{"compound": "Na2Ag2TiSe4", "space_group": "C222", "method": "HSE06", "calculated smallest direct gap [eV]": 2.070, "hole eff. mass (directional harmonic avg.) [m0]": 0.626}
{"compound": "rhombohedral TiPbO3", "space_group": "R3m", "system": "keeping the PbHfO3 lattice", "method": "HSE06", "calculated smallest direct gap [eV]": 4.108}
{"compound": "rhombohedral Y2GaInN4", "space_group": "R3m", "method": "r2SCAN+D3(BJ)", "calculated smallest direct gap [eV]": 1.119}
{"compound": "orthorhombic Zn2CdSe3", "space_group": "Imm2", "system": "under 4 GPa pressure", "method": "LDA", "calculated smallest direct gap [eV]": 1.031}